r2SCAN+rVV10 gives SiP [P6_3/mmc, no. 194] a shear modulus of elasticity of 31 GPa and a Young modulus of 75 GPa.
DFT-r2SCAN gives MgCdSi2P4 [I-4, no. 82] a shear modulus of elasticity of 40 GPa and a Young modulus of 104 GPa.
DFT-r2SCAN gives La5Sb4S [I4/m, no. 87] a shear modulus of elasticity of 34 GPa and a Young modulus of 86 GPa.
DFT-r2SCAN gives YPd4Al8 [I4/mmm, no. 139] a shear modulus of elasticity of 79 GPa and a Young modulus of 198 GPa.
DFT-r2SCAN predicts that YMn4Al8 [I4/mmm] has a shear modulus of elasticity of 83 GPa and a Young modulus of 193 GPa.
DFT-r2SCAN gives Ba5SiO4Cl6 [C2/c, no. 15] a shear modulus of elasticity of 18 GPa and a Young modulus of 46 GPa.
r2SCAN+D4 gives C3O6N8 [P2_12_12, no. 18] a shear modulus of elasticity of 6 GPa and a Young modulus of 16 GPa.
DFT-r2SCAN predicts that NbRuBe4 [F-43m, no. 216] has a shear modulus of elasticity of 144 GPa and a Young modulus of 347 GPa.
DFT-r2SCAN gives Sr2Ni3Si2 [Pmma] a shear modulus of elasticity of 38 GPa and a Young modulus of 98 GPa.
r2SCAN+rVV10 predicts that NaAlS2 [I-42d, no. 122] has a shear modulus of elasticity of 11 GPa and a Young modulus of 29 GPa.
DFT-r2SCAN gives PN2H [P212121] a shear modulus of elasticity of 62 GPa and a Young modulus of 143 GPa.
DFT-r2SCAN predicts that ZrGeO4 [I41/a] has a shear modulus of elasticity of 96 GPa and a Young modulus of 252 GPa.
DFT-r2SCAN predicts that SrNiAl4Si2 [P4/mmm, no. 123] has a shear modulus of elasticity of 62 GPa and a Young modulus of 152 GPa.
r2SCAN+rVV10 gives SbTeBr [P3m1, no. 156] a shear modulus of elasticity of 14 GPa and a Young modulus of 35 GPa.
DFT-r2SCAN predicts that MnGa2Se4 [I-4] has a shear modulus of elasticity of 21 GPa and a Young modulus of 54 GPa.
r2SCAN+U predicts that LiCo2O4 [C2/c, no. 15] has a shear modulus of elasticity of 81 GPa and a Young modulus of 209 GPa.